Simulation summary

When the aqueous cleavage of the In-O bond of In(OH)2(H2O)-OZn(OH)(H2O)2 (a cluster model of an oxide of In, Ga, Zn or Sn, such as IGZO or ITO) by HF with H3O⁺ (3 further explicit waters, etchant at 1 mol/L, its parts already together, a path on which the metal first binds the new group) is calculated with ωB97M-V/C-PCM//B3LYP-D4 (remark: this method missed its lab check; the change with temperature is unreliable; the metal has fewer neighbors than in many solids, so may react far more easily than its film; the metal may hold too few waters; ωB97M-V's barriers on metals are below measured ones; forms with a further bridge, which can be much lower, were left out), the log10 of the reaction rate per bond in 1/s from the Eyring equation at 80 °C with the preassociated etchant complex at 1 M is 4.9.
We ran DFT-r2SCAN on F on O's site next to interstitial F in monoclinic HfO2 in P21/c (charge 0, on the O site with 3 Hf at 2.04 to 2.14 Å) (remark: such values missed their lab check, which had only other elements; the frozen core may make Hf's shifts 10 to 20% too large) and found that its initial-state Hf 4f BE shift vs. pristine bulk (one atom, 1.9 Å from defect center) is 0.41 eV, its initial-state Hf 4f BE shift vs. pristine bulk (one atom, 2.1 Å from defect center) is 0.59 eV, its initial-state Hf 4f BE shift vs. pristine bulk (one atom, 2.6 Å from defect center) is 0.24 eV, its initial-state Hf 4f BE shift vs. pristine bulk (one atom, 3.3 Å from defect center) is 0.08 eV and its initial-state Hf 4f BE shift vs. pristine bulk (one atom, 4.8 Å from defect center) is 0.17 eV.
When the dissociation of adsorbed MoO(NH)Cl2 into adsorbed MoO(NH)Cl and Cl on Mo/N-terminated β-Mo2N(001) is calculated with rev-vdW-DF2 (remark: this method puts whole depositions too far uphill), the reaction energy relative to isolated adsorbed species, without coadsorbate interactions is 0.32 eV.
We ran ωB97X-D3(BJ) on gaseous AlF3(SMe2) (name: (dimethyl sulfide)trifluoroaluminium) and found that its zero point energy (ZPE) is 2.352 eV.
We ran r2SCAN+rVV10 on Si-Sn co-doped m-HfO2 (P21/c), 3.12 cat% Si and 3.12 cat% Sn (stress-free, one quasi-random Hf30SiSnO64 cell) and found that its volumetric mass density is 9.899 g/cm³ and its effective infrared-active mode frequency is 345 cm^-1.
We ran r2SCAN with HSE06 band edges on a Ni interstitial (Ni(i)) in monoclinic YAl3N4 in Cm, monoclinic (an ordered alloy) (remark: a lower state may be missing; less sure for a partly filled d or f shell; the host's gap may be too narrow) and found that its double donor level (+2/+1) above E_v is 1.10 eV, its double donor level (+2/+1) below E_c is 2.61 eV, its donor level (+1/0) above E_v is 1.90 eV and its donor ionization energy (+1/0) is 1.81 eV.
When Si–Ge bond cleavage by aqueous OH⁻ in Si(OSiH3)(GeH3)2-GeH3 (a cluster model of SiGe beneath its native oxide) (3 further explicit waters, etchant at 1 mol/L, associative path) is calculated with r2SCAN-D4/SMD//B3LYP-D4 (remark: this method missed its lab check; rough, as its top isn't a saddle; ωB97M-V's barriers for Ge and SiGe are far above those from measured etch rates), the ΔG‡ at 25 °C (maximum rise in G from the reactants or any prior minimum) is 34.0 kJ/mol and the log10 of the per-bond transition state theory rate in s⁻¹ at 25 °C in 1 M etchant is 6.8.
When a Zr monovacancy (V(Zr)) in monoclinic HfZrO4 in Pc, monoclinic (net spin 0 μB at charge -2 and 1 μB at charge -3, in a metastable form at charge -2) is calculated with DFT-r2SCAN (remark: a lower electronic state was found; one charge is never the lowest (negative U); from an extrapolated curve; such values missed their lab check), the Franck–Condon energy E_FC in final charge state -3, from the ground-state geometry of initial charge state -2 is 3.83 eV and the S (q = -3, from the q = -2 geometry) is 120.